Task: estimate the anisotropic Eliashberg theory in r²SCAN result for Tb3Al [P63/mmc].
Answer: superconducting temperature by anisotropic Eliashberg theory in r2SCAN 4.7 K